Computed values

r2SCAN+rVV10 gives the (131) surface of Ba6Sb3O (Cmc21) a surface energy of 0.5 J/m². Boltzmann equation in r2SCAN+rVV10 predicts that Zr3Te4S2 (P3m1, trigonal) has a share of the lattice thermal conductivity that is tunnelling between modes at 300 K by the Boltzmann equation in r2SCAN of 1.00 % and a mean width of the phonons, as a share of their frequency, in r2SCAN with dispersion forces at 300 K of 1.2 %. r2SCAN+rVV10 predicts that rock-salt YBi (Fm-3m, cubic) has a volume of 31 Å³ per atom. r2SCAN predicts that Nd2Zn2Ga3 intermetallic (Cmcm, orthorhombic) has a resistivity at 300 K of a square wire 8 nm wide in r2SCAN, with any correction for spin-orbit coupling of 48.3 μΩ cm, a Drude lifetime of the electrons at 300 K in r2SCAN, with any correction for spin-orbit coupling of 10.9 fs, a phonon-limited resistivity at 77 K by Ziman's formula in r2SCAN, with any correction for spin-orbit coupling of 10.12 μΩ cm, a plasma energy in r2SCAN, with any correction for spin-orbit coupling of 2.87 eV, a rise of the phonon-limited resistivity with temperature at 300 K in r2SCAN, with any correction for spin-orbit coupling of 0.350 % per K and a ratio of the highest to the lowest resistivity by direction in r2SCAN, with any correction for spin-orbit coupling of 3.43. r2SCAN gives GaV3O9 (C2/c) an electronic permittivity by r2SCAN of 3.82. r2SCAN gives Zn2VN3 (zinc vanadium nitride) (Cmc21, orthorhombic) a volume of 11 Å³ per atom. PBEsol gives Ti2NbSb (P4/mmm) a resistivity at 300 K of 25 μΩ cm. r2SCAN predicts that the (001) surface of PbSc2S4 (lead scandium sulfide) (Pnma, orthorhombic) has a surface energy of 0.5 J/m². r2SCAN gives the (10-14) surface of ordered MgSe0.5S0.5 (R-3m, rhombohedral) a surface energy of 0.4 J/m². the Bethe-Salpeter equation (on r2SCAN's bands, from HSE06's gap) gives Ca2AlO3Br (P4/nmm) (gap: HSE06) a photon energy of the first bright exciton (counted from HSE06's gap) of 5.66 eV. r2SCAN predicts that sinhalite (MgAlBO4) has a lattice thermal conductivity in its best direction at 300 K by the Boltzmann equation in r2SCAN of 23.46 W/(m K). r2SCAN+rVV10 predicts that Er4Sb3 (erbium antimonide) (I-43d, cubic) (remark: 4f moments left out; the magnetic order is undecided) has a largest atomic moment of 0.09 μB, a magnetisation of 0.05 T, a size of the spin polarisation at Fermi level of 2 % and a lead of parallel spins over the best other order of 1 meV per magnetic atom. PBEsol predicts that ScNbGaC (scandium niobium gallium carbide) (P-6m2, hexagonal) has a logarithmic mean energy of the phonons that couple of 20.3 meV and a product of λ and the phonons' mean square energy of 392 meV². r2SCAN+rVV10 gives the (11-22) surface of Ni2BiTe (nickel bismuth telluride) (P-6m2, hexagonal) (no spin) a surface energy of 0.8 J/m². the Bethe-Salpeter equation for an X-ray absorption spectrum (on r2SCAN's bands) gives Sm3GaO6 (samarium gallium oxide) (Cmc21, orthorhombic) (remark: at one of O's 4 sites) a cross-section at the first peak of the O K edge by the Bethe-Salpeter equation of 1.76 Mb. r2SCAN+U with independent particles and r2SCAN+U's gap gives Ca3Cr2O7 (calcium chromium oxide) (Cmc21, orthorhombic) a spread of the onset of absorption between polarisations of 0.18 eV, an electronic permittivity by independent particles of 7.12 and an absorption coefficient at 589 nm of 13.99 per μm.